cubic Ni8N (space group Fm-3m), +0.5% strain applied along the [001] axis by GGA-PBEsol -> total magnetic moment per atom 0.3 Bohr magnetons per atom
orthorhombic Au4InSb3 (space group Cmmm), -0.75% biaxial strain parallel to (010) by r²SCAN -> d_max from Au to its first coordination shell 2.869 Å, out-of-plane strain ε⊥ for the (010) orientation 0.536 %
orthorhombic Ba2IrCuAl4 (space group Amm2), +2.4% biaxial strain parallel to (100) by r²SCAN -> electronic density of states near the Fermi level (within about 0.2 eV) 0.527 states/eV per atom, strain energy per atom 9.176 meV/atom, ⟨σ∥⟩ (tension positive) 2.554 GPa
argyrodite-type Li6PSe5Cl by LAK -> E_f -1.1 eV/atom
cubic Ba6SnO8 (space group Fm-3m) by G0W0+BSE -> real part of the complex refractive index at 589 nm with excitonic effects 1.971
tetragonal RhAgIr6 (space group P4/mmm) by optB88-vdW -> E_f 0.2 eV/atom
orthorhombic TaRh2 (space group Cmmm), -0.75% biaxial strain parallel to (100) by r²SCAN -> a-axis length 3.949 Å, unit cell dimension b 11.92 Å, unit-cell edge length c 3.785 Å, mass density 14.42 g/cm³, mean nearest-neighbour distance 2.683 Å, minimum distance from Rh to its nearest neighbors 2.640 Å
LuMnOTe2 (space group C2/m) by v2-sregTM -> total magnetic moment per atom 0.8 Bohr magnetons per atom
trigonal Hf4TiS5Se5 (space group P3m1), biaxially strained by +2% in the (0001) plane, cell otherwise fixed by HSE06+D3(BJ) -> calculated band gap 0.9 eV
orthorhombic CdHg3STe3 (space group Amm2), using the MgHg3STe3 cell parameters by r²SCAN -> GH 12.28 GPa, E_Hill 33.81 GPa, polycrystalline Poisson's ratio ν (Hill average) 0.377, speed of sound (longitudinal, polycrystalline) 2.940 km s⁻¹, aggregate shear-wave velocity VS 1.307 km s⁻¹, Debye temperature from elastic wave velocities 137.5 K
tetragonal Ir8Ni (space group I4/mmm), at a pressure of 10 GPa by MACE-MPA-0 (machine-learned potential) -> V/N 14 Å^3/atom
monoclinic NiOF3 (space group C2/m) by r²SCAN (remark: doubtful: it includes the strain energy of another functional's geometry) -> E_f -1.4 eV/atom